First-principles data

HSE06 run on double perovskite Ba2ScNbO6 (space group Fm-3m), (100) surface, ending in ScNbO4 over Ba2O2, from the bulk band edges finished: conduction band minimum below the vacuum level = 2.61 eV
r2SCAN with HSE06 band edges run on Bi₂MgO₆ (space group P4₂/mnm, #136), H interstitial, in equilibrium with the phases into which the crystal would decompose (remark: Its formation energy is below zero at every Fermi level, so either the crystal takes up this defect in bulk, or a competing phase that would limit it isn't listed) finished: defect formation energy at the valence band maximum (q = +1) = -1.33 eV, defect formation energy at the valence band maximum (q = 0) = -0.31 eV